Calculated properties

Formula  Symmetry  Theory  Remark  Volume per atom [Å3/atom]
Ir3Co  Pm-3m, no. 221  DFT-HSE06  doubtful: a missing or small moment may come from starting with too little spin, or none  13.1
CuIn4AlSe8  P-42m  PET-OMAD-S (machine-learned potential)  -  26.6